Calculated properties

r2SCAN+rVV10 with HSE06 band edges gives RbCl(100) on top of ZrS₂(0001) a valence offset (film less substrate) of -0.262 eV and a conduction offset (film less substrate) of 4.36 eV. r2SCAN+rVV10 with HSE06 band edges predicts that P42/nmc Zn3P2(100) on I-42d CuInSe2(110) has a valence offset (film less substrate) of 0.375 eV and a conduction offset (film less substrate) of 0.804 eV. r2SCAN+rVV10 with HSE06 band edges predicts that Pm-3m SrMnO3(100) on Pm-3m SrTiO3(100) has a valence offset (film less substrate) of 0.0553 eV and a conduction offset (film less substrate) of -1.33 eV. r2SCAN+rVV10 with HSE06 band edges gives AcBr₃(101̄0) on top of AlAs(111)A a valence offset (film less substrate) of -2.26 eV and a conduction offset (film less substrate) of 0.686 eV. r2SCAN+rVV10 with HSE06 band edges predicts that Cu₃TaTe₄(100) on top of Ge(110) has a valence offset (film less substrate) of -0.710 eV and a conduction offset (film less substrate) of 0.251 eV. r2SCAN+rVV10 with HSE06 band edges predicts that Aea2 Si2CN4(100) on Pnma Ca2SiO4(100) has a valence offset (film less substrate) of 0.0476 eV and a conduction offset (film less substrate) of -0.114 eV. r2SCAN+rVV10 with HSE06 band edges predicts that AgAlO₂(101̄0) on top of Sr₂NI(101̄4) has a valence offset (film less substrate) of -2.05 eV and a conduction offset (film less substrate) of -1.98 eV. r2SCAN+rVV10 with HSE06 band edges predicts that CsCuO(100) on top of t-HfO₂(100), lattice match 3 has a valence offset (film less substrate) of 2.88 eV and a conduction offset (film less substrate) of -1.24 eV. r2SCAN+rVV10 with HSE06 band edges predicts that Tb₂O₂Te(101) on top of La₂Pd₂O₅(100) (remark: 4f levels left out) has a valence offset (film less substrate) of 1.71 eV and a conduction offset (film less substrate) of 0.613 eV. r2SCAN+rVV10 with HSE06 band edges predicts that cubic ZnS(110) on top of AgScO₂(011̄2) has a valence offset (film less substrate) of 0.222 eV and a conduction offset (film less substrate) of 0.104 eV. r2SCAN+rVV10 with HSE06 band edges predicts that Bi₂TeO₆(010) on top of monoclinic BiVO₄(010) has a valence offset (film less substrate) of -0.556 eV and a conduction offset (film less substrate) of -0.729 eV. r2SCAN+rVV10 with HSE06 band edges predicts that BiO₂(111) on top of ε-GaSe(0001) has a valence offset (film less substrate) of -2.15 eV and a conduction offset (film less substrate) of -1.62 eV. r2SCAN+rVV10 with HSE06 band edges predicts that Sr₂ZnN₂(001) on top of NaCl(100), lattice match 2 has a valence offset (film less substrate) of 4.69 eV and a conduction offset (film less substrate) of -0.380 eV. r2SCAN+rVV10 with HSE06 band edges predicts that I41/amd BaCu2O2(001) on F-43m InP(110), fit 2 has a valence offset (film less substrate) of 0.0971 eV and a conduction offset (film less substrate) of 1.30 eV. r2SCAN+rVV10 with HSE06 band edges predicts that CsH(100) on top of ferroelectric orthorhombic HfO₂(100) has a valence offset (film less substrate) of 3.39 eV and a conduction offset (film less substrate) of 0.569 eV. r2SCAN+rVV10 with HSE06 band edges predicts that ScVO₄(101) on top of AlP(110) has a valence offset (film less substrate) of -2.77 eV and a conduction offset (film less substrate) of -0.894 eV. r2SCAN+rVV10 with HSE06 band edges gives PbSe(110) on top of Ag₂SeO₄(011) a valence offset (film less substrate) of 1.61 eV and a conduction offset (film less substrate) of -0.115 eV. r2SCAN+rVV10 with HSE06 band edges gives SiS₂(110) on top of KAlF₄(001), lattice match 2 a valence offset (film less substrate) of 1.40 eV and a conduction offset (film less substrate) of -4.42 eV. r2SCAN+rVV10 with HSE06 band edges gives Pnma InSbS3(001) on I-42m Ag2BaGeS4(110) a valence offset (film less substrate) of -1.66 eV and a conduction offset (film less substrate) of -1.13 eV. r2SCAN+rVV10 with HSE06 band edges gives MgB₉N(0001) on top of trigonal SiO₂(101̄0) a valence offset (film less substrate) of 3.68 eV and a conduction offset (film less substrate) of -1.83 eV. r2SCAN+rVV10 with HSE06 band edges gives rhombohedral Ga₂O₃(0001) on top of Xe(111) a valence offset (film less substrate) of 0.369 eV and a conduction offset (film less substrate) of -1.97 eV. r2SCAN+rVV10 with HSE06 band edges gives cubic C(111) on top of Si(111), lattice match 2 a valence offset (film less substrate) of -0.890 eV and a conduction offset (film less substrate) of 3.30 eV. In the lab, C on Si shows a Schottky barrier for holes of 0.45 eV (298 K, mechanically exfoliated graphene contact, p-type Si, approximate) and a Schottky barrier for electrons of 0.54 eV (n-type Si, graphite contact, approximate). r2SCAN+rVV10 with HSE06 band edges predicts that Cu₂CdSnS₄(001) on top of La₃TaO₇(100) has a valence offset (film less substrate) of 1.81 eV and a conduction offset (film less substrate) of -2.05 eV. r2SCAN+rVV10 with HSE06 band edges predicts that rhombohedral InSe(0001) on top of MgAl₂Se₄(0001) has a valence offset (film less substrate) of -0.200 eV and a conduction offset (film less substrate) of -1.03 eV. r2SCAN+rVV10 with HSE06 band edges gives Sm₂O₂Te(103) on top of AlSb(110) (remark: 4f levels left out) a valence offset (film less substrate) of -1.14 eV and a conduction offset (film less substrate) of -0.671 eV. r2SCAN+rVV10 with HSE06 band edges predicts that Pnma SrTa2O6(001) on P-4m2 CdZnTe2(100) [zincblende (110)] has a valence offset (film less substrate) of -3.01 eV and a conduction offset (film less substrate) of 0.259 eV. r2SCAN+rVV10 with HSE06 band edges gives CeO₂(111) on top of MgSe(100) a valence offset (film less substrate) of -2.41 eV and a conduction offset (film less substrate) of -1.47 eV. r2SCAN+rVV10 with HSE06 band edges predicts that P42/mnm TiO2(110) on Fm-3m Li2Se(110) has a valence offset (film less substrate) of -2.42 eV and a conduction offset (film less substrate) of -2.72 eV. r2SCAN+rVV10 with HSE06 band edges predicts that cubic ZrO₂(110) on top of Sr₃GeO(100) has a valence offset (film less substrate) of -4.53 eV and a conduction offset (film less substrate) of -0.195 eV. r2SCAN+rVV10 with HSE06 band edges predicts that I4/mmm Sr2TiO4(001) on Fm-3m PbSe(100) has a valence offset (film less substrate) of -1.65 eV and a conduction offset (film less substrate) of 1.57 eV. r2SCAN+rVV10 with HSE06 band edges predicts that Tm₂O₂S(0001) on top of MoO₃(100) (remark: 4f levels left out) has a valence offset (film less substrate) of 2.74 eV and a conduction offset (film less substrate) of 3.67 eV. r2SCAN+rVV10 with HSE06 band edges gives K₂Se(110) on top of GaAs(100), lattice match 2 a valence offset (film less substrate) of -1.03 eV and a conduction offset (film less substrate) of 0.624 eV.